Formula & Space group & Method & Strength of the strongest infrared line [km/mol per formula unit] & Strength per volume of all the infrared lines [km/mol per Å³] & Share of the strongest infrared line in the strength of all [%] & Highest vibration at Γ, without the longitudinal shift [cm⁻¹] \\
\hline
MgP$_{2}$O$_{6}$ & No. 5 & r2SCAN & 1363 & 51.17 & 22 & 1271 \\